Calculated properties

Task: estimate the DD-PBE0 on HSE06 geometries result for Cd on Ga's site next to Sn on Ga's site in wurtzite GaN (P63mc) (charge +1, spin 1/2, about Cs symmetry, nucleus: Cd with 4 N at 2.13 to 2.25 Å, part of the defect, 2.25 Å from the atom with the most spin) (remark: the isotropic part lacks core polarization).
Answer: ¹¹¹Cd isotropic hyperfine coupling constant 374 MHz and anisotropic ¹¹¹Cd hyperfine coupling constant b (A∥ = a + 2b) -47.4 MHz